silver zinc tin sulfide (010) in Pm, #6 by r²SCAN+rVV10 → surface energy 0.53 J/m2
AgAu2TaTe4 (100) in P-42c, #112 by r²SCAN+rVV10 → surface energy 0.42 J/m2
magnesium orthovanadate (120) in Cmce, #64 by DFT-r2SCAN → surface energy 1.13 J/m2
Er6Cu6BeSi5 (0001) in P31m, #157 by DFT-r2SCAN → surface energy 1.74 J/m2
cubic SrTiO3 in Pm-3m, (110) surface by DFT-r2SCAN (remark: may be polar) → surface energy 3.70 J/m2
La4CuAlAs2F2 (0001) in P6_3/mmc, #194 by DFT-r2SCAN → surface energy 0.56 J/m2
SrCu9Al4 (21-31) in R3c, #161 by DFT-r2SCAN → surface energy 1.46 J/m2
AlWO4 (31-1) in C2/m, #12 by r²SCAN+U → surface energy 1.54 J/m2
La2Zn2O5 (141) in Pnma, #62 by DFT-r2SCAN → surface energy 1.08 J/m2
MoPt5Si (001) in P4/mmm, #123 by DFT-r2SCAN → surface energy 1.55 J/m2
InAl3O6 in R3, (10-11) surface by DFT-r2SCAN → surface energy 1.82 J/m2
Cs4KSnWO3F9 (101) in Pm, #6 by DFT-r2SCAN → surface energy 0.22 J/m2